formula, space group, system, functional, remark, result
pristine tungsten (110) substrate, -, "surface W atom (bonded to 10 W, and to F and S of the adsorbate; 0.1 Å above the adsorbate-free surface's top heavy atom) beside reacted SF4 (split into S (on W) and 4 × F (on W)), surface concentration Γ = 0.88 nm⁻²", r2SCAN on r2SCAN+rVV10 geometries, other products may be lower, "ground-state partial charge on W from Bader analysis 0.32 e; Bader charge on W in the core-hole state, including the charge of the hole -0.20 e"
pristine molybdenum (110) substrate, -, "W atom (in Cl3OW; bonded to O and 3 Cl, and to 2 Mo of the surface) of reacted WOCl4 (split into Cl3OW (on Mo) and Cl (on Mo)), surface concentration Γ = 0.89 nm⁻²", r2SCAN on r2SCAN+rVV10 geometries, other products may be lower, "ground-state partial charge on W from Bader analysis 1.33 e; Bader charge on W in the core-hole state, including the charge of the hole 0.93 e; screening electrons gained by the adsorbate with the core hole (Bader count, which overstates charge transfer) 1.23"
monoclinic HfO₂(010) between tungsten(110) electrodes, -, W atom (bonded to 1 O at 2.17 Å and 10 W at 2.71 to 3.22 Å; bonded to the added O; 2.2 Å into the electrode from the electrode's outer plane) at interstitial O (2.5 Å into the electrode from the electrode's outer plane) in a stack, r2SCAN meta-GGA, one small model of the interface, Bader partial charge q of tungsten (ground state) 0.22 e
2H-WS₂, -, "defect pair of H at an interstitial site and a Nb substitutional on W, 2H polytype, at the measured lattice, charge 0, atom: W with 1 H at 1.84 Å and 6 S at 2.39 to 2.44 Å, 1.8 Å from the defect", r2SCAN meta-GGA, -, ground-state q_Bader(W) 1.44 e; change in W Bader charge relative to the perfect crystal 0.08 e
NbSi₂, P6₂22, "W diffusion by exchange with a vacancy, substitutional on the Nb site, paired with V_Nb", r2SCAN meta-GGA, -, "Bader charge on W in the most stable configuration 0.17 e; magnetic moment of W in the lowest-energy state 0 μB; defect-induced volume change upon relaxation, lowest-energy state -8.7 Å³; shortest W–Si interatomic distance in the most stable configuration 2.57 Å; shortest W–Nb interatomic distance in the most stable configuration 3.22 Å"
bare Ir(111), -, "W atom (in C5O5W; bonded to 5 C, and to 3 Ir of the surface) of the adsorbed product of the step W(CO)6 → W(CO)5* + CO*, coverage 0.98 per nm²", r2SCAN on r2SCAN+rVV10 geometries, the product may have lower forms, "ground-state partial charge on W from Bader analysis 1.50 e; Bader charge on W in the core-hole state, including the charge of the hole 1.13 e; screening electrons gained by the adsorbate with the core hole (Bader count, which overstates charge transfer) 1.02"
"interstitial tungsten impurity in amorphous hydrogenated carbon (a-C:H, 36% H)", -, "q = 0, mean over supercells", r2SCAN meta-GGA, the glass is a bond-switching model; an electronic state is unsure, Q_Bader(W) at the initial minimum of the migration path 1.50 e; total spin magnetic moment at the initial NEB endpoint 0.0 μB; nearest-neighbor distance of W in the initial state of migration 2.06 Å; lattice strain energy of the amorphous network before the migration jump 2.83 eV
IrSi, Pnma, "Wᵢ migration, lattice constants ordered as b < a < c", r2SCAN meta-GGA, -, "Bader charge on W in the most stable configuration 0.38 e; magnetic moment of W in the lowest-energy state 0 μB; defect-induced volume change upon relaxation, lowest-energy state 24.2 Å³; shortest W–Si interatomic distance in the most stable configuration 2.33 Å; shortest W–Ir interatomic distance in the most stable configuration 2.47 Å"
Al, Fm3̄m, "W diffusion by exchange with a vacancy, substitutional on the Al site, paired with V_Al", r2SCAN meta-GGA, -, Bader charge on W at the saddle point -2.50 e; transition-state tungsten magnetic moment 0 μB; relaxation volume ΔV_rel at the transition state -6.1 Å³; nearest tungsten-aluminum distance at the transition state 2.58 Å
α-cristobalite SiO₂(101) surface with 4.9 single silanol groups per nm², -, "W atom (bonded to 5 Cl, and to O of the surface) of intact adsorbed WCl5, surface concentration Γ = 0.61 nm⁻²", r2SCAN on r2SCAN+rVV10 geometries, -, "ground-state partial charge on W from Bader analysis 2.31 e; Bader charge on W in the core-hole state, including the charge of the hole 2.05 e; ground-state μ_spin(W) 0.80 μB; spin magnetic moment localised on the tungsten site with the core-level vacancy present 0.68 μB; screening electrons gained by the adsorbate with the core hole (Bader count, which overstates charge transfer) 0.15"
2H-WSe₂, -, "defect pair of H at an interstitial site and a Mo substitutional on W, 2H polytype, at the measured lattice, charge +1, atom: W with 1 H at 1.91 Å and 6 Se at 2.52 to 2.55 Å, 1.9 Å from the defect", r2SCAN meta-GGA, -, ground-state q_Bader(W) 1.17 e; change in W Bader charge relative to the perfect crystal 0.09 e
NiSi₂, Fm3̄m, Wᵢ migration, r2SCAN meta-GGA, -, "Bader charge on W in the most stable configuration 0.13 e; magnetic moment of W in the lowest-energy state 0 μB; defect-induced volume change upon relaxation, lowest-energy state 14.8 Å³; shortest W–Si interatomic distance in the most stable configuration 2.49 Å; shortest W–Ni interatomic distance in the most stable configuration 2.77 Å"